First-principles data

[r²SCAN+U] InFeF₆ [R3̄, No. 148]: volume per atom = 14 A^3/atom
[DFT-r2SCAN] MoZrSi [Pnma, No. 62]: formation energy per atom = -0.8 eV per atom
[DFT-r2SCAN] LiNaSi₂O₅ [Pc, No. 7]: total magnetic moment per atom = 0.0 μ_B/atom
[r²SCAN+rVV10] NaCrF3 [C2/c]: volume per atom = 13 A^3/atom
[DFT-r2SCAN] RhFeAs [Pnma, No. 62]: formation energy per atom = -0.2 eV per atom
[DFT-HSE06] Be₃Ca₂SiAs₂ [P6₃/mmc, No. 194]: computed minimum direct band gap = 1.31 eV
[r²SCAN+rVV10] Hg₃Te₂At₂ [I2₁3, No. 199]: D_calc = 8.18 g cm⁻³, formation energy with respect to competing phases = -34 meV per atom
[DFT-r2SCAN] ZrYPS₂ [Fddd, No. 70]: volume per atom = 25 A^3/atom
[r²SCAN+U+rVV10] MoCoI₆ [P1, No. 1]: total magnetic moment per atom = 0.6 μ_B/atom
[DFT-r2SCAN] NaBa₂NbO₆ [Amm2, No. 38]: volume per atom = 15 A^3/atom
[DFT-r2SCAN] AlMg₂Sc [Fm3̄m, No. 225]: total magnetic moment per atom = 0.0 μ_B/atom
[r²SCAN+U+rVV10] Fe3OCl6 [Amm2]: formation energy per atom = -1.1 eV per atom
[DFT-r2SCAN] TiCaF₅ [C2/c, No. 15] (remark: the magnetic order is undecided): maximum on-site magnetic moment = 0.69 μB, spontaneous magnetization = 0.11 T, min(E_non-FM) − EFM = 0.0 meV per magnetic atom
[DFT-r2SCAN] SrMg2Al2N4 [Cm]: D_calc = 3.69 g cm⁻³, cohesive energy = 4.76 eV per atom
[HSEsol] ScCuBaTe₃ [Cmcm, No. 63]: computed minimum direct band gap = 1.17 eV, computed band gap in the presence of spin-orbit coupling = 0.49 eV, D_calc = 6.13 g cm⁻³, formation energy with respect to competing phases = -29 meV per atom
[PBE+U] CrRbCl₃ [C2/c, No. 15]: computed minimum direct band gap = 2.08 eV
[DFT-PBE] Cs3CoBr5 [I4/mcm]: D_calc = 3.80 g cm⁻³, formation energy with respect to competing phases = 1 meV per atom, cohesive energy = 2.93 eV per atom
[r²SCANh] CdCaB₂O₅ [P2₁/c, No. 14]: computed minimum direct band gap = 4.74 eV, D_calc = 3.97 g cm⁻³, formation energy with respect to competing phases = 8 meV per atom
[DFT-r2SCAN] GdNb2Mo3H4 [P4/mmm]: bulk modulus = 180 GPa
[DFT-r2SCAN] FeSc₆Sb₂ [P6̄2m, No. 189]: maximum on-site magnetic moment = 2.38 μB, spontaneous magnetization = 0.05 T, magnitude of the spin polarisation of the Fermi-level density of states = 56 %
[derived from the filling of voids (a learned potential's choice of filling)] FeF3 [Pm-3m]: Li intercalation capacity = 224 mAh/g
[DFT-r2SCAN] NbScSb [I4/mmm, No. 139]: total magnetic moment per atom = 0.0 μ_B/atom
[r²SCAN+U] CrFeCu₂O₄ [R3̄m, No. 166]: computed minimum direct band gap = 0.93 eV
[DFT-r2SCAN] ScNiCsTe₃ [Cmcm, No. 63]: maximum on-site magnetic moment = 1.15 μB, spontaneous magnetization = 0.00 T, magnitude of the spin polarisation of the Fermi-level density of states = 0.0 %, min(E_non-FM) − EFM = -29.4 meV per magnetic atom
[DFT-HSE06] Li2Be(CO3)2 [P1]: total magnetic moment per atom = 0.0 μ_B/atom
[r²SCAN+U] Bi2Ni6O11 [P-1]: maximum on-site magnetic moment = 1.66 μB, spontaneous magnetization = 0.00 T, min(E_non-FM) − EFM = -52 meV per magnetic atom
[r²SCAN+U] BeMnAl2O6 [Pmn21] (remark: the magnetic order is undecided): total magnetic moment per atom = 0.0 μ_B/atom
[r²SCAN+rVV10] InCsBr₄ [I4̄, No. 82]: volume per atom = 36 A^3/atom
[DFT-r2SCAN] LuZnSn2 [P4/nmm]: D_calc = 8.92 g cm⁻³, formation energy with respect to competing phases = 33 meV per atom, cohesive energy = 3.46 eV per atom, electronic density of states at the Fermi level N(EF) = 0.40 per eV per atom
[vdW-DF-cx] CaAgTeF [P4/nmm, No. 129]: formation energy per atom = -1.9 eV per atom
[r²SCAN+rVV10] CrSF [Pmmn, No. 59] (remark: the magnetic order is undecided): total magnetic moment per atom = 0.0 μ_B/atom
[DFT-HSE06] MgK₂GeS₄ [I4̄, No. 82]: computed band-gap energy = 4.2 eV